[rev-vdW-DF2] Cu(CH3) adsorbed on Cu(111): shortest copper-copper bond from adsorbate to surface = 2.42 angstrom, copper–carbon bond length in the adsorbate = 1.92 angstrom, carbon–hydrogen bond length in the adsorbate = 1.10 angstrom
[rev-vdW-DF2] CuCl adsorbed on the Cl-precovered Al-terminated θ-CuAl2(001) surface (5.5 Cl atoms/nm²), surface cell area 1.46 nm² (remark: the layer rearranges into a higher form than its reference, and a lower one may exist): shortest copper-copper bond from adsorbate to surface = 2.40 angstrom, nearest-neighbour Cu_ads–Al_surf distance = 2.45 angstrom, nearest-neighbour Cl_ads–Al_surf distance = 2.36 angstrom, copper–chlorine bond length in the adsorbate = 2.25 angstrom